Simulation summary

With rev-vdW-DF2, we obtain for the elementary step AlH(CH<sub>3</sub>)<sub>2</sub>Cl* → AlH(CH<sub>3</sub>)Cl* + CH<sub>3</sub>* on RhAl(110) with mixed Al/Rh termination (remark: this method missed its lab check; a bond is so stretched that an adsorbate may be little more than its pieces; only an estimate, as no saddle converged; the top lies below the separated reactants or products) a reaction barrier measured from the adsorbed reactant of -0.01 eV.
Calculations on the reaction Si-N + H2O → Si-OH + H-N of one molecule with one Si-N bond in glassy Si<sub>2</sub>N<sub>2</sub>O (for one 1.87 Å bond chosen to give a low-energy product, with 1 O plus 3 N around the Si under attack and 3 Si around the leaving N, at 89° and 153° to the bond) with r²SCAN on r²SCAN+rVV10 geometries (remark: not checked against measurements; a learned potential made the glass) yield a pre-reaction complex (PRC) formation energy from the free gas molecule and the empty glass host of -0.25 eV.
Calculations on ScRhSi [Pnma] (r2SCAN structure, axes b < a < c) with r²SCAN with spin–orbit coupling yield an average Fermi velocity of 3.67 ×10⁵ m/s.
With ωB97M-V//r²SCAN+rVV10, we obtain for the reaction MoO2Cl* + H2 → MoHOCl(OH)* on amorphous Ta2O5 with 4.7 OH per nm², carrying the product of O-H* + MoO2Cl2 → O-MoO2Cl* + HCl (1.27 nm² cell) (remark: not checked against measurements; one patch of a glass that a learned potential made; the precursor's own reaction is doubtful; the reference surface relaxed to a lower form; the slab has a lower form) a transition-state energy referenced to the reactants at infinite separation of 1.60 eV and a ΔE, separated reactants → adsorbed products of 0.14 eV.